[DFT (r2SCAN)] tetragonal Hf4PdCu [P4/mmm], neutral H in an interstitial position (H_i), 54-atom simulation cell, with respect to the elemental phases: defect formation enthalpy ΔH_f = -0.75 eV
[DFT (PBEsol)] V3S5 [P1], neutral S vacancy (site 2 of 10), 32-atom cell, V-rich: defect formation enthalpy ΔH_f = 1.01 eV
[SOGGA] CaSb2F12, neutral F vacancy defect (v_F) (site 5 of 6) in a sheet, 30-atom simulation cell, with respect to the elemental phases (remark: doubtful: it includes the strain energy of another functional's geometry): defect formation enthalpy ΔH_f = 3.58 eV
[PET-OMAD-S (machine-learned potential)] hexagonal ordered InTa0.5Nb0.5N2 [P-6m2], neutral C in an interstitial position (C_i), 32-atom simulation cell, with respect to the elemental phases: defect formation enthalpy ΔH_f = 4.07 eV
[DFT (r2SCAN)] tetragonal Ca2IrSn8 [P4/mmm], neutral Ca-on-Sn antisite defect (Ca_Sn) (site 3 of 3), 33-atom simulation cell, with respect to the elemental phases: defect formation enthalpy ΔH_f = -1.08 eV
[BLYP] tetragonal TiIrCuAl6 [P4mm], neutral Ti-on-Ir antisite defect (Ti_Ir), 36-atom simulation cell, with respect to the elemental phases (remark: doubtful: it includes the strain energy of another functional's geometry): defect formation enthalpy ΔH_f = 3.21 eV
[optB88-vdW] rhombohedral BaPdZnAl [R3m], neutral Zn-on-Al antisite defect (Zn_Al), 32-atom simulation cell, with respect to the elemental phases (remark: doubtful: it includes the strain energy of another functional's geometry): defect formation enthalpy ΔH_f = 0.28 eV
[MACE-MPA-0 (machine-learned potential)] CeC3O6H3 [R3m], neutral H vacancy, 26-atom cell, from the pure elements: defect formation enthalpy ΔH_f = 2.04 eV
[r2SCAN+rVV10] hexagonal MgTi5 [P-6m2], neutral Ti vacancy defect (v_Ti) (site 3 of 3), Ti-rich limit, 24-atom supercell (remark: doubtful: it includes the strain energy of another functional's geometry): defect formation enthalpy ΔH_f = 2.10 eV
[r2SCAN+SOC] hexagonal TaNi7 [P-6m2], neutral Ni vacancy defect (v_Ni) (site 3 of 3), Ta-rich limit, 24-atom supercell (remark: doubtful: it includes the strain energy of another functional's geometry): defect formation enthalpy ΔH_f = 1.51 eV
[DFT (r2SCAN)] Ta6Ga5 [P63/mmc], neutral Ga vacancy (next to 8 Ta), 44-atom cell, Ta-rich: defect formation enthalpy ΔH_f = 2.46 eV
[mBEEF] ScGaAlN3 [Cmc21], neutral H interstitial, 24-atom cell, from the pure elements (remark: doubtful: it includes the strain energy of another functional's geometry): defect formation enthalpy ΔH_f = 2.07 eV
[SCAN+rVV10] rhombohedral RbCrSe2 [R3m], neutral Cu in an interstitial position (Cu_i), 28-atom simulation cell, with respect to the elemental phases (remark: doubtful: it includes the strain energy of another functional's geometry): defect formation enthalpy ΔH_f = 1.66 eV
[DFT (r2SCAN)] tetragonal ScPd5S [P4/mmm], neutral Sc vacancy defect (v_Sc), 28-atom simulation cell, with respect to the elemental phases: defect formation enthalpy ΔH_f = 4.51 eV
[MACE-MPA-0 (machine-learned potential)] tetragonal HfPd14Al [P4/mmm], neutral Pd vacancy defect (v_Pd) (site 5 of 5), 32-atom simulation cell, with respect to the elemental phases: defect formation enthalpy ΔH_f = 1.45 eV
[MACE-MPA-0 (machine-learned potential)] Sn4Ge11Si [P3m1], neutral Ge vacancy (site 9 of 11), 48-atom cell, from the pure elements (remark: doubtful: a label or description may not fit the structure that was computed): defect formation enthalpy ΔH_f = 0.90 eV